Simulation summary

r2SCAN with HSE06 band edges gives a boron dopant on an oxygen site (B_{O}) in B-tantala (8f site, fractional coordinates 0.11, 0.45, 0.97) (remark: further charges may be stable) an emission peak if radiative (hole capture at charge 0) of 3.26 eV.